First-principles data

r²SCAN+rVV10 predicts that a freestanding Hf0.5Zr0.5O2 membrane with (001) faces and 6 cation layers, derived from the monoclinic P21/c polymorph (Hf and Zr in alternate planes, 2×1 cell, bare, doped with 1 Ta for Hf and 1 N for O per 53 Å² cell, dopants in the outermost cation layer at the face with the lower vacuum level before doping) (remark: not checked against measurements) has a shortest interatomic distance between Ta and N of 2.01 angstrom and an average bond vector change in regions remote from the dopants of 0.00 angstrom.